Simulation summary

[r2SCAN+rVV10//rev-vdW-DF2] dissociation of adsorbed SiHCl3 into adsorbed SiHCl2 and Cl on Br-covered, Si-terminated tetragonal MoSi2(112) (6.5 Br nm⁻²), 1.24 nm² cell (remark: the same calculation in rev-vdW-DF2 missed its lab check on clean surfaces' barriers; the surface itself rearranges; the layer rearranges into a higher form than its reference, and a lower one may exist; the layer has a lower arrangement that the search missed; the barrier may be too high, as the path starts above the reactants' lowest state; counts from the reactant's rearranged layer; the top may be too high, as its layer is in a higher form than the reactant's): activation energy of the reverse reaction from the separately adsorbed products = 2.33 eV
[r2SCAN+rVV10//rev-vdW-DF2] Si3H8* → SiH3SiH2SiH2* + H* reaction on PF3-precovered (3.1 PF3/nm²) RuSi(110) of CsCl type with Ru/Si termination, 0.97 nm² cell (remark: the same calculation in rev-vdW-DF2 missed its lab check on clean surfaces' barriers; an adsorbate has partly split; the top lies below the separated reactants or products): activation energy of the reverse reaction from the separately adsorbed products = 0.34 eV